Calculated properties

B1 NaF, (001)-oriented surface, 9.4 Å film
functional: HSE06@PBE
theoretical band gap: 7.66 eV
measured: bulk NaF (Fm-3m): band gap = 11.5 eV (approximate value)

Hf₂VS₄Se₂ in Cm
functional: DFT-LDA
remark: doubtful: it includes the strain energy of another functional's geometry
energy of formation: -1.36 eV per atom

SnGeSb₂Te₅ in Cm, (010)-oriented surface, 12.4 Å film
functional: DFT (PBE)
ionization potential: 4.55 eV

InN in F-43m, (110) surface, 7.0 Å film
functional: PET-OMAD-S (machine-learned potential)
surface energy: 1.44 J/m²